{"compound": "SnTiTeSSe2", "space_group": "P1, No. 1", "method": "optB86b-vdW", "remark": "doubtful: it includes the strain energy of another functional's geometry", "E_mix (ref. TiSnS2Se2 and TiSnTe2Se2, both C2) [meV per atom]": 0.715}